We ran r²SCAN-D4//ωB97X-D3(BJ) on the gas-phase ion-pair formation e⁻ + AsH2(NH2) → AsH2⁺ + NH2⁻ + e⁻ (remark: not checked against measurements) and found that its E$_{th}$ (thermochemical, 0 K) is 11.64 eV.
We ran r²SCAN-D4//ωB97X-D3(BJ) on the gas-phase dissociative electron attachment e⁻ + NClBr2 → NBr2 + Cl⁻ (remark: not checked against measurements) and found that its E$_{th}$ (thermochemical, 0 K) is -2.13 eV.
We ran ωB97M-V//ωB97X-D3(BJ) on the gas-phase dissociative ionization e⁻ + NbMe4 → NbMe3⁺ + CH3 + 2 e⁻ (remark: not checked against measurements) and found that its E$_{th}$ (thermochemical, 0 K) is 9.32 eV.
We ran CCSD(T)//ωB97X-D3(BJ) on the gas-phase dissociative ionization e⁻ + BCl(OtBu) → BCl + OtBu⁺ (rearranged) + 2 e⁻ (remark: not checked against measurements) and found that its E$_{th}$ (thermochemical, 0 K) is 10.05 eV.
When the gas-phase dissociative ionization e⁻ + AlMe3(NH3) → AlMe2(NH3) + CH3⁺ + 2 e⁻ is calculated with B2GP-PLYP-D3(BJ)//ωB97X-D3(BJ) (remark: not checked against measurements), the E$_{th}$ (thermochemical, 0 K) is 13.38 eV.
When the gas-phase dissociative ionization e⁻ + NbF5(C2H4) → NbF5⁺ + C2H4 + 2 e⁻ is calculated with r²SCAN-D4//ωB97X-D3(BJ) (remark: not checked against measurements), the E$_{th}$ (thermochemical, 0 K) is 13.57 eV.
We ran r²SCAN-D4//ωB97X-D3(BJ) on the gas-phase DEA reaction RuF(CO)$_{3}$ + e⁻ → Ru(CO)$_{3}$⁻ + F (remark: not checked against measurements) and found that its E$_{th}$ (thermochemical, 0 K) is 2.26 eV.
When the gas-phase dissociative ionization e⁻ + Ir(allyl)(CO)2 → Ir(CO)2⁺ + allyl + 2 e⁻ is calculated with B2GP-PLYP-D3(BJ)//ωB97X-D3(BJ) (remark: not checked against measurements; a ground state's spin is unsure), the E$_{th}$ (thermochemical, 0 K) is 12.19 eV.